According to one-shot HSE06 on r²SCAN+rVV10 orbitals and geometries, a free-standing (101) film of 5 cation layers cut from tetragonal (P42/nmc) Hf0.5Zr0.5O2 (indexed on a 3.6 × 3.6 × 5.2 Å cell, Hf and Zr in alternate planes, with 5 H2O taken up on each face per 45 Å² cell) (remark: not checked against measurements; some molecules are loosely bound and turn easily; sensitive to the arrangement of H; the k-mesh can miss a band edge) has an ionisation energy on the higher-vacuum-level side of 7.02 eV, an IP (surface with the lower vacuum level) of 6.13 eV, an electron affinity of the surface with the higher vacuum level of 1.53 eV, an EA (lower-vacuum-level face) of 0.64 eV and a theoretical E_g (counting any surface states) of 5.49 eV.
According to r²SCAN+rVV10, a substrate-free HfO₂ film with a thickness of 6 cation layers, cut parallel to the (001) plane of the polar Pca21 crystal (polar c axis, -3% in-plane biaxial strain, 1 OH⁻ on the P+ face and 1 H⁺ on the P− face per 25 Å²) (remark: not checked against measurements; sensitive to the arrangement of H; the k-mesh can miss a band edge) has an IP of the P+ surface of 6.12 eV, an ionization energy of the negative polar surface of 6.70 eV, an E_vac − E_CBM at the positive polar face of 2.73 eV, an electron affinity (EA) on the face with negative polarisation charge of 3.30 eV and a theoretical E_g (counting any surface states) of 3.39 eV.
According to r²SCAN+rVV10, a freestanding (100)-oriented tetragonal ZrO₂ (P42/nmc) thin film with a thickness of 8 cation layers (HF adsorbed on both surfaces at 1 per 37 Å² each, indexed to lattice parameters 3.6, 3.6 and 5.2 Å) (remark: the same calculation in HSE06 missed its lab check; sensitive to the arrangement of H; the k-mesh can miss a band edge) has an ionisation potential from the bulk valence band maximum averaged over the two faces of 7.69 eV.
At the r²SCAN+rVV10 level, a freestanding corundum-type Al₂O₃ (α phase, R3̄c) nanosheet with (011̄2) faces and a thickness of 8 cation layers (indices referred to a 4.8 × 4.8 × 13.0 Å cell, in-plane lattice parameters optimized, as-cut areas used, clean surfaces) (remark: not checked against measurements; the k-mesh can miss a band edge) shows an average ionization potential of the two surfaces of 6.58 eV, an E_vac − E_CBM averaged over both faces of 1.73 eV and a theoretical E_g (counting any surface states) of 4.84 eV.